First-principles data

formula & space group & functional & reflectivity at 450 nm [%] & reflectivity at 550 nm [%] & reflectivity at 633 nm [%] & reflectivity at 650 nm [%] \\
\hline
filled β-Mn-type Mo3Pd2N & - & r2SCAN & 64 & 65 & 67 & 67 \\
monoclinic Ca3Pd4Zn2 & C2/m, no. 12 & r2SCAN & 46 & 53 & 56 & 56 \\